DFT results

ZnNi2O3(O2) [C2/m], (001) surface, ending in NiO over O by r²SCAN → moment within spheres of topmost atoms (Ni) 0.95 μB
GeV4S8 [I-4m2], (001) surface, ending in 4 S over 2 V by r²SCAN → moment within spheres of topmost atoms (V) 1.07 μB
MnGaGe(111) surface [P4/nmm], top layer GaGe, then 2 Mn by r²SCAN → moment within spheres of topmost atoms (Mn) 3.61 μB
MnSnSb [Fmmm], (010) surface, ending in half a plane of Sb over Sn by r²SCAN → moment within spheres of topmost atoms (Mn) 3.72 μB
Mg₄MnO₅(312̄) surface [C2/m], top layer Mg₄MnO₅, then Mg₄MnO₅ by r²SCAN+U → moment within spheres of topmost atoms (Mn) 4.20 μB
GdTe2 [P4/nmm], (111) surface, ending in Gd over Te by r²SCAN+rVV10 → moment within spheres of topmost atoms (Gd) 7.03 μB
SrCo₂As₂(001) surface [I4/mmm], top layer a half layer of Sr, then As by r²SCAN → moment within spheres of topmost atoms (Co) 1.15 μB
Cu₅O₄(PO₄)₂(100) surface [P1̄], top layer O (out of 3 O), then O, a half layer of P, 2 O (out of 3 O) and O by r²SCAN → moment within spheres of topmost atoms (Cu) 0.01 μB
FeAl₂(111) surface [Fddd], top layer Al, then Al and Fe by r²SCAN → moment within spheres of topmost atoms (Fe) 2.28 μB
GdNiAl₂(010) surface [Cmcm], top layer Gd, then 2 Al by r²SCAN → moment within spheres of topmost atoms (Gd) 7.21 μB
La₁₁V₄O₂₆(112̄) surface [P1̄], top layer O (out of 6 O), then 5 O (out of 6 O) and 2 O by r²SCAN → moment within spheres of topmost atoms (V) 0.00 μB
Ba2RuO2Se2 [C2/m], (001) surface, ending in BaSe over O by r²SCAN → moment within spheres of topmost atoms (Ru) 1.14 μB
NiPd₄Al(010) surface [Cmmm], top layer 2 Pd, then NiAl by r²SCAN → moment within spheres of topmost atoms (Ni) 0.97 μB
CuTi(PO₄)₂(011) surface [P2₁/m], top layer a half layer of O, then Cu, a half layer of O and P by r²SCAN → moment within spheres of topmost atoms (Cu) 0.65 μB
TaWO₄(010) surface [Cmmm], top layer O, then TaWO₂ by r²SCAN+U → moment within spheres of topmost atoms (W) 1.36 μB
Fe₃(PO₄)₂·8H₂O(201̄) surface [C2/m], top layer 2 H, then 2 O, 2 H, 2 O and P by r²SCAN+U+rVV10 → moment within spheres of topmost atoms (Fe) 3.40 μB
SrCrP₂O₇(001) surface [P2₁/c], top layer O, then Sr by r²SCAN+U → moment within spheres of topmost atoms (Cr) 2.99 μB
Y₂FeCrO₆(101̄) surface [P2₁/c], top layer O, then 2 O and Y by r²SCAN+U → moment within spheres of topmost atoms (Cr) 2.25 μB, moment within spheres of topmost atoms (Fe) 3.78 μB
BaW2O6 [C2/m], (11-1) surface, ending in 2 O over W by r²SCAN+U → moment within spheres of topmost atoms (W) 0.35 μB
C₁₀H₈CoN₂S₂(111̄) surface [C2/c], top layer H (out of CoH), then C, N, H (out of CH), C, a half layer of C, H, C (out of CH), C, C₄H₄S₂, CN, H, Co (out of CoH) and CoH by r²SCAN+rVV10 → moment within spheres of topmost atoms (Co) 2.20 μB
SrCoRuO₆(112̄0) surface [P312], top layer a half layer of O, then a half layer of O and O by r²SCAN+U → moment within spheres of topmost atoms (Ru) 0.05 μB
VAuGa(001) surface [P4/nmm], top layer Au, then Ga by r²SCAN → moment within spheres of topmost atoms (V) 1.42 μB
Zr₄Cr₄Si₇(110) surface [I4/mmm], top layer 0.5 Si (out of 3 Si), then a half layer of Cr, 2.5 Si (out of 3 Si) and 2 Si by r²SCAN → moment within spheres of topmost atoms (Cr) 2.87 μB
FeAl₂O₄(110) surface [I4₁/amd], top layer a half layer of Fe, then 2 O by r²SCAN+U → moment within spheres of topmost atoms (Fe) 3.23 μB
Rh2O3(II)-type Fe2O3 [Pbcn], (101) surface, ending in O over Fe by r²SCAN+U → moment within spheres of topmost atoms (Fe) 3.59 μB
CePtZn(001) surface [Pnma], top layer Ce, then Pt by r²SCAN → moment within spheres of topmost atoms (Ce) 1.11 μB
NiMn(SeO4)2 [P-3m1], (10-11) surface, ending in half a plane of Ni over 2 O by r²SCAN+U → moment within spheres of topmost atoms (Ni) 1.66 μB, moment within spheres of topmost atoms (Mn) 4.20 μB
FeIr2 [Cmcm], (001) surface, ending in FeIr2 over FeIr2 by r²SCAN → moment within spheres of topmost atoms (Fe) 3.28 μB
Al₄Cr₂O₉(101̄0) surface [P3̄c1], top layer O, then Al₂O₂ by r²SCAN+U → moment within spheres of topmost atoms (Cr) 2.36 μB
MnCrF4 [P21/c], (001) surface, ending in F over F and MnCr by r²SCAN+U → moment within spheres of topmost atoms (Mn) 4.12 μB, moment within spheres of topmost atoms (Cr) 3.02 μB
FeNb₃S₆(101̄0) surface [P6₃22], top layer FeNb₂S₄, then Nb₂S₄ by r²SCAN → moment within spheres of topmost atoms (Fe) 3.09 μB
cubic GaV₄Se₈(100) surface, top layer 4 Se, then 2 V by r²SCAN → moment within spheres of topmost atoms (V) 1.59 μB